r2SCAN gives the recoil ejection of F from the surface of initially bare diamond(100), with symmetric dimers (2×1), then modified (added F: 7.9 per nm²) (topmost F, bonded to 1 surface C atom, initial velocity along the outward normal, 1.01 nm² supercell, T = 0 K) (remark: Bader's method divides the host's own bonds unreliably) a mean Bader charge of the C bonded to it (before the kick) of 0.60 e.